Calculated properties

tetragonal LaFePtSi₂ (1 0 0) surface (I4̄m2), 6.1 Å thick layer / DFT-PBE (remark: doubtful) / work function Φ 3.89 eV
VGe2Sb (R3m), (11-20) surface, 3.6 Å film / DFT-PBE (remark: doubtful: it includes the strain energy of another functional's geometry) / γ_surf 0.61 J/m^2
tetragonal VWMo₂Si₈ (I4̄m2), neutral silicon vacancy (Vac_Si) (next to 3 Mo, 5 Si and 2 W), relative to the pure elements, supercell of 24 atoms / DFT-PBE / formation energy E_f 2.88 eV
rhombohedral GaAlNP (R3m) / DFT-r2SCAN / density of states N(E) averaged over approximately EF ± 0.2 eV 0.117 states/eV per atom
monoclinic ordered Si₂.₅Ge₁.₅C (Cm) / optB88-vdW / density of states N(E) averaged over approximately EF ± 0.4 eV 0.084 states/eV per atom
trigonal CaMn₂PAs (P3m1) / DFT (LDA) / unit cell dimension a 3.745 angstrom / unit cell dimension c 6.737 angstrom / crystal density 5.191 g/cc / avg. NN distance rNN 2.351 angstrom / shortest interatomic distance 2.177 angstrom
triclinic In₂AlGaS₆ (P1) / PET-OMAD-S (machine-learned potential) / S-wave velocity of the polycrystalline material 2.192 km/s / Debye temperature from elastic wave velocities 251.4 K
trigonal HgZnTeSe (P3m1) / Stillinger-Weber (force field) / VRH shear modulus G 19.09 GPa / polycrystalline Young's modulus (Hill) 51.36 GPa / C11 75.92 GPa / C12 42.68 GPa / C13 42.45 GPa / C33 94.35 GPa